{"compound": "trigonal In2Ge3SiS2", "space_group": "P3m1", "system": "(11-20) slab", "method": "r²SCAN+rVV10", "surface energy per unit area [J/m^2]": 1.05}
{"compound": "monoclinic Cs5RbIn2Bi2As2", "space_group": "C2/m", "system": "(20-1) slab", "method": "r²SCAN+rVV10", "surface energy per unit area [J/m^2]": 0.23}
{"compound": "hexagonal Mg2Au", "space_group": "P6222", "system": "(11-21) slab", "method": "DFT (r2SCAN)", "surface energy per unit area [J/m^2]": 0.76}
{"compound": "cubic HgCdTe2", "space_group": "F-43m", "system": "(331) slab", "method": "r²SCAN+rVV10", "surface energy per unit area [J/m^2]": 0.39}
{"compound": "Sr2HfO4", "space_group": "Pbca", "system": "(001) surface", "method": "DFT (r2SCAN)", "surface energy per unit area [J/m^2]": 0.82}
{"compound": "orthorhombic Ga6O3N4", "space_group": "Imm2", "system": "(130) slab", "method": "DFT (r2SCAN)", "surface energy per unit area [J/m^2]": 1.51}
{"compound": "tetragonal Nb4NiGe", "space_group": "I422", "system": "(312) slab, non-spin-polarized", "method": "DFT (r2SCAN)", "surface energy per unit area [J/m^2]": 2.51}
{"compound": "tetragonal Be2InGa3Sn2As8", "space_group": "P-4", "system": "(110) slab", "method": "DFT (r2SCAN)", "surface energy per unit area [J/m^2]": 0.75}
{"compound": "tetragonal CdAl3Sb4", "space_group": "I-42m", "system": "(103) slab", "method": "DFT (r2SCAN)", "surface energy per unit area [J/m^2]": 0.51}
{"compound": "Zn5CrSn5N12", "space_group": "Pc", "system": "(021) surface, no spin", "method": "DFT (r2SCAN)", "remark": "may be polar", "surface energy per unit area [J/m^2]": 1.45}
{"compound": "alumotantite (AlTaO4)", "system": "(110) slab", "method": "DFT (r2SCAN)", "surface energy per unit area [J/m^2]": 1.40}
{"compound": "SrOs3RhB4", "space_group": "P2", "system": "(10-1) surface", "method": "DFT (r2SCAN)", "surface energy per unit area [J/m^2]": 1.75}
{"compound": "hexagonal Sc3Os3Ge2B", "space_group": "P-6", "system": "(20-21) slab", "method": "DFT (r2SCAN)", "surface energy per unit area [J/m^2]": 2.03}
{"compound": "MgBe4Se4S", "space_group": "R3m", "system": "(11-23) surface", "method": "r²SCAN+rVV10", "surface energy per unit area [J/m^2]": 0.78}
{"compound": "orthorhombic Cu2GaBS4", "space_group": "Pna21", "system": "(010) slab", "method": "DFT (r2SCAN)", "surface energy per unit area [J/m^2]": 0.45}
{"compound": "orthorhombic NaAlTe2", "space_group": "Ibam", "system": "(110) slab", "method": "r²SCAN+rVV10", "surface energy per unit area [J/m^2]": 0.26}
{"compound": "monoclinic CuZn2Au3Si2Te8", "space_group": "P2", "system": "(001) slab", "method": "DFT (r2SCAN)", "surface energy per unit area [J/m^2]": 0.18}
{"compound": "tetragonal K2ZnV2O7", "space_group": "P42/mnm", "system": "(101) slab", "method": "r²SCAN+rVV10", "surface energy per unit area [J/m^2]": 0.56}
{"compound": "Hf2ON2", "space_group": "P1", "system": "(11-3) surface", "method": "r²SCAN+rVV10", "surface energy per unit area [J/m^2]": 1.72}
{"compound": "V2Mo", "space_group": "P-3m1", "system": "(10-10) surface", "method": "DFT (r2SCAN)", "surface energy per unit area [J/m^2]": 3.11}
{"compound": "monoclinic Tm3S4", "space_group": "C2/m", "system": "(101) slab", "method": "r²SCAN+rVV10", "surface energy per unit area [J/m^2]": 0.84}
{"compound": "tetragonal FeIr8", "space_group": "I4/mmm", "system": "(211) slab", "method": "DFT (r2SCAN)", "surface energy per unit area [J/m^2]": 2.78}
{"compound": "monoclinic Al3AsSe2S", "space_group": "Cm", "system": "(001) slab", "method": "r²SCAN+rVV10", "remark": "may be polar", "surface energy per unit area [J/m^2]": 0.82}
{"compound": "tetragonal PrB2C2", "space_group": "P4/mbm", "system": "(102) slab", "method": "DFT (r2SCAN)", "surface energy per unit area [J/m^2]": 1.76}